[r²SCAN+rVV10] rock-salt SrO with 4 Be for Sr in 16 formula units, one quasi-random cell, stress-free, space group P1, pseudocubic axes a ≤ b ≤ c (remark: not checked against measurements; includes local shifts around the defects): average a-axis polar displacement of strontium atoms = 0.029 Å, average polar displacement of Sr along b = 0.080 Å, average polar shift of Sr in the c direction = 0.044 Å, ionic polarization P_ion (nominal charges) = 15.1 μC/cm2